Calculated properties

* AsGaInN (space group Pmc21, #26): r2SCAN+D4 E_f -0.29 eV/atom
* GeSi3 (space group Pm, #6), neutral vacancy on the Si sublattice (site 2 of 12), 32-atom simulation cell, Ge-rich chemical potentials: LDA (remark: doubtful: it includes the strain energy of another functional's geometry) formation energy 2.84 eV